DFT results

At the r²SCAN level, Sc(H2PO4)3 [R3c] shows a frequency ω of the strongest infrared-active mode of 3380 cm^-1, an intensity of the strongest IR band of 3474 km/mol, a total infrared intensity of 21428 km/mol and a largest ωLO among the polar modes of 3508 cm^-1. According to r²SCAN, BaSc2S4 [#62] has a frequency ω of the strongest infrared-active mode of 265 cm^-1, an intensity of the strongest IR band of 769 km/mol, a total infrared intensity of 4722 km/mol and a largest ωLO among the polar modes of 379 cm^-1.